When an O atom (bonded to 1 In and 2 Ga; to 2 In and 2 Ga without the defect; 3.10 Å from the defect) at an O vacancy (charge 0; the missing O was bonded to 2 In and 1 Ga; nearest metals In at 1.7 Å, In at 1.8 Å, Ga at 2.4 Å, Ga at 3.5 Å and In at 3.7 Å) in amorphous InGaZnO4 cooled from the melt at 270 K/ps is calculated with r2SCAN meta-GGA (remark: such values missed their lab check; a learned potential made the glass; includes a lasting rearrangement of the glass), the ¹⁷O quadrupole coupling constant (C_Q) is 2.97 MHz and the ηQ is 0.70. We ran PBEsol + Boltzmann transport with a constant mean free path on orthorhombic Ni3B [Pnma, orthorhombic] (after r2SCAN structural relaxation, unit cell with c < a < b) (remark: the same calculation in r2SCAN missed its lab check) and found that its 295 K Hall concentration (unsigned, from the mean Hall coefficient) is 8.67 ×10²² cm⁻³ and its Hall mobility at 295 K normalized to a 1 nm mean free path is 0.683 cm² V⁻¹ s⁻¹. We ran r²SCAN-D4//ωB97X-D3(BJ) on an intermediate in the gas-phase exchange of ligands between GaF3 and AlH3 to give GaHF2 and AlH2F (S = 0, new bonds formed and old bonds not yet broken) (remark: not checked against measurements) and found that its enthalpy at 298 K with respect to the infinitely separated reactants is -206.1 kJ/mol. We ran r²SCAN-D4//ωB97X-D3(BJ) on gaseous MnO2Cl (name: chlorodioxomanganese) (remark: the singlet is spin-contaminated, so the true gap is probably about twice this; a ground state's spin is unsure) and found that its singlet–triplet electronic energy gap (ES − ET) is 0.21 eV. When the gas-phase dissociative ionization e⁻ + ZnHBr → ZnBr⁺ + H + 2 e⁻ is calculated with ωB97M-V//ωB97X-D3(BJ) (remark: not checked against measurements), the thermodynamic threshold (T = 0 K) is 12.01 eV. When the reaction aniline → C6H6N(CH3)* + H* (in which the surface's O-C bond parts, with what it took from the surface in brackets) on OCH3-terminated α-cristobalite SiO2(101) (4.9 OCH3/nm²) (surface cell area 1.63 nm², p = 10 Pa) is calculated with transition-state theory on ωB97M-V//r²SCAN+rVV10 (remark: r2SCAN+rVV10 missed its lab check on sticking probabilities; a product has no bond to the surface, and might desorb; with estimated vibrations), the log10 of the site-normalised net rate (s⁻¹) at 150 °C, parallel reactions not considered is -32.3, the log10 of the site-normalised net rate (s⁻¹) at 250 °C, parallel reactions not considered is -26.5, the log10 of the site-normalised net rate (s⁻¹) at 350 °C, parallel reactions not considered is -22.6 and the log10 of the site-normalised net rate (s⁻¹) at 450 °C, parallel reactions not considered is -19.8. We ran DFT-LDA on charge-compensated La/Ti co-doped polar orthorhombic ZrO2 (Pca2_1) with La on 6.25% and Ti on 3.12% of cation sites and vacancies on 1.56% of O sites (fully relaxed Zr29La2TiO63 supercell, one special quasi-random structure) and found that its one third of the trace of the static dielectric tensor at fixed strain is 27.1, its ε11^S (static, a = long axis) is 22.9, its static dielectric constant along b at fixed strain is 28.3 and its static dielectric constant parallel to the polarization axis c at constant strain is 30.0. We ran r²SCAN+rVV10 on the etch step Cl2(g) → Cl (held as an anion, near the surface but with no covalent bond to it) + Cl (on 1 Se) (Cl2 breaking its Cl-Cl bond) on monolayer MoSe2 (1.51 nm² cell) and found that its ΔZPE of activation from the adsorbed state is -0.01 eV, its difference in zero-point vibrational energy between the transition state and the separated reactants is 0.00 eV, its ZPE correction to the adsorption energy before reaction is 0.01 eV and its ΔE_ZPE for the reaction, from isolated reactants to product is 0.00 eV. We ran DD-r²SCAN on substitutional Ag in diamond-cubic Ge [Fd-3m, cubic] (total spin moment of 1 μB in the -2 charge state and 0 μB in the -3 charge state) (remark: one charge would lose its carrier to a band) and found that its configuration-coordinate difference ΔQ between the q = -2 and q = -3 equilibrium geometries is 2.27 amu^½ Å and its peak atomic displacement for the -2/-3 charge-state pair is 0.08 angstrom. We ran LAK + Landauer transport on the (11-22) twin boundary in WC-type TaN (remark: the same calculation in r2SCAN missed its lab check on pure metals' clean boundaries; sensitive to the cell, as the crystal has few channels) and found that its areal resistance is 66.2 fΩ m², its mean electron reflection probability is 61.5 % and its Landauer conductance per unit cross-sectional area is 0.009293 ×10¹⁵ S/m². We ran r2SCAN meta-GGA on a free-standing 0.44 nm diameter [110] nanowire of cubic RhSi [P213, cubic] (8 atoms per unit cell, composition Rh4Si4) (remark: partly reconstructed from the ideal cut) and found that its g(EF), electronic density of states per atom at the Fermi level is 0.806 states/(eV atom). We ran harmonic transition-state theory on optB88-vdW//rev-vdW-DF2 on the reaction between adsorbed Al(N(CH3)2)3 and adsorbed TaCl5 yielding Al(N(CH3)2)3Cl and TaCl4 adsorbates on aluminum-terminated Al3Ta(110) (remark: the same calculation in rev-vdW-DF2 missed its lab check on barriers; the program warned about an electronic state) and found that its 300 °C reverse rate constant per site at unit coverages, log10(k/s⁻¹) is -1.9.